formula	space group	case	method	remark	result
trigonal Au$_{3}$In$_{3}$BiSb$_{2}$	P3m1	Ga-on-Au substitution (next to 4 In and 4 Sb), 1 in 12	r2SCAN	doubtful	substitution energy 0.61 eV
TiNb2Si2	P4/mbm	-	r²SCAN+SOC	doubtful: it includes the strain energy of another functional's geometry	ΔH$_{f}$ -0.82 eV/atom
tetragonal MnNi$_{2}$	I4$_{1}$/amd	-	PBEsol	-	mean atomic volume 11.0 Å³/atom
cubic FeRhPdZn	F-43m	-	r²SCAN+rVV10	-	N(E) within ~0.2 eV of E$_{F}$ 0.614 states/eV per atom; mean Fermi speed 3.123 10⁵ m/s; spin polarization around the Fermi energy -72.03 %; largest on-site spin moment 3.442 μ_B